Simulation summary

| formula | case | functional | remark | result |
|---|---|---|---|---|
| gaseous HfMeF2 | name: difluoro(methyl)hafnium | binary-encounter-Bethe (BEB) theory on G0W0 levels//ωB97X-D3(BJ) | not checked against measurements | σ_max (total electron-impact ionization) 10.1 Å²; electron impact energy at maximum σ_ion 84 eV |
| gaseous ZnCl2(C2H4) | name: dichloro(ethylene)zinc | binary-encounter-Bethe (BEB) theory on Hartree-Fock orbitals with an ωB97M-V threshold | this method missed its lab check | σ_max (total electron-impact ionization) 13.5 Å² |